DFT results

We ran RPBE on rescaled r2SCAN geometries on an isolated 0.43 nm thick (10$\bar{1}$0) slab of trigonal Cu$_{2}$Al$_{3}$ (space group #164) (4-layer slab, Al-terminated on both sides) (remark: this method missed its lab check on elements' work functions) and found that its work function is 4.22 eV.
When H adsorbed on clean Co(0001), coverage 14.3 nm⁻² (0.63 nm² supercell) is calculated with r2SCAN+rVV10 (remark: this method missed its lab check on level shifts), the work function is 5.01 eV and the change in work function from the unmodified surface is -0.07 eV.
We ran rev-vdW-DF2 on an adlayer of CO on Rh(100) (1.16 nm² cell) and found that its work function (6.9 per nm²) is 6.79 eV, its mean Bader charge per adsorbate (6.9 per nm²) is -0.19 e, its work function (8.6 per nm²) is 6.97 eV, its mean Bader charge per adsorbate (8.6 per nm²) is -0.19 e, its work function (10.3 per nm²) is 7.12 eV and its mean Bader charge per adsorbate (10.3 per nm²) is -0.17 e.
We ran RPBE on rescaled r2SCAN geometries on a free-standing 0.71 nm thick (111) film of Ag (space group Fm-3m) (3 atomic layers, with 6.9 Cl atoms/nm² adsorbed in an ordered layer on the top face) (remark: this method missed its lab check on elements' work functions) and found that its work function (mean of the top and bottom faces) is 5.16 eV.
When an adlayer of tmeda on Al-terminated Ni2Al3(10-11) (1.93 nm² cell, tmeda: tetramethylethylenediamine) is calculated with rev-vdW-DF2, the work function (0.5 per nm²) is 2.91 eV, the mean Bader charge per adsorbate (0.5 per nm²) is -0.30 e, the work function (1.0 per nm²) is 2.27 eV, the mean Bader charge per adsorbate (1.0 per nm²) is -0.35 e, the work function (1.6 per nm²) is 1.84 eV and the mean Bader charge per adsorbate (1.6 per nm²) is -0.38 e.
When a free-standing 0.96 nm diameter [100] nanowire of Mo3Si (space group Pm-3n) (24 atoms per repeat, as Mo18Si6) is calculated with RPBE on rescaled r2SCAN geometries (remark: this method missed its lab check on elements' work functions), the work function is 4.14 eV.
When N adsorbed on clean Al(100), coverage 3.1 nm⁻² (1.27 nm² supercell) is calculated with RPBE//r2SCAN+rVV10 (remark: a rebuilt layer, which a real surface needn't reach; r2SCAN+rVV10 missed its lab check on level shifts), the work function is 4.10 eV and the change in work function from the unmodified surface is -0.14 eV.
When a free-standing 0.61 nm diameter [001] nanowire of PdSi (space group Pnma) (12 atoms per repeat, as Pd6Si6) is calculated with r2SCAN meta-GGA (remark: this method missed its lab check on elements' work functions), the work function is 4.84 eV.
When S adsorbed on clean W(110), coverage 10.6 nm⁻² (0.85 nm² supercell) is calculated with r2SCAN+rVV10 (remark: this method missed its lab check on level shifts), the work function is 5.05 eV and the change in work function from the unmodified surface is 0.11 eV.
When an isolated 1.75 nm thick (110) slab of cubic hafnium nitride (space group #225) (11-layer slab) is calculated with PBEsol on rescaled r2SCAN geometries (remark: this method missed its lab check on elements' work functions), the work function is 3.79 eV.
We ran RPBE on rescaled r2SCAN geometries on a free-standing 0.58 nm diameter [0001] nanowire of Ti (space group P63/mmc) (7 atoms per repeat) (remark: this method missed its lab check on elements' work functions; partly reconstructed from the ideal cut; counted from a Fermi level inside its gap) and found that its work function is 3.12 eV.
When S adsorbed on clean Mo(211), coverage 8.3 nm⁻² (0.97 nm² supercell) is calculated with rev-vdW-DF2//r2SCAN+rVV10 (remark: a rebuilt layer, which a real surface needn't reach; r2SCAN+rVV10 missed its lab check on level shifts; r2SCAN+rVV10's magnetism here may be an artefact), the work function is 5.09 eV and the change in work function from the unmodified surface is 0.74 eV.
We ran PBEsol on rescaled r2SCAN geometries on a free-standing [110] nanowire (d = 2.05 nm) of cubic gold (space group #225) (55 atoms per unit cell) (remark: this method missed its lab check on elements' work functions) and found that its work function is 5.20 eV.
When an overlayer of O adatoms on the Al/Cu-terminated θ-phase CuAl$_{2}$(101) surface (supercell area of 1.41 nm²) is calculated with rev-vdW-DF2 (remark: lies above a mixture of thinner and denser layers in rev-vdW-DF2), the work function (2.1 per nm²) is 4.63 eV, the mean Bader charge per adsorbate (2.1 per nm²) is -1.72 e, the work function (4.3 per nm²) is 4.64 eV and the mean Bader charge per adsorbate (4.3 per nm²) is -1.71 e.
We ran RPBE on rescaled r2SCAN geometries on an isolated 0.43 nm thick (100) slab of tetragonal ditungsten nitride (space group #141) (2-layer slab) (remark: this method missed its lab check on elements' work functions) and found that its work function is 4.12 eV.
When an OH adlayer on the Al/Cu-terminated (001) surface of η2-CuAl (axis setting b < c < a) (supercell area of 1.23 nm²) is calculated with rev-vdW-DF2 (remark: the surface itself rearranges), the work function (4.1 per nm²) is 4.01 eV, the mean Bader charge per adsorbate (4.1 per nm²) is -0.89 e, the work function (6.5 per nm²) is 4.28 eV and the mean Bader charge per adsorbate (6.5 per nm²) is -0.88 e.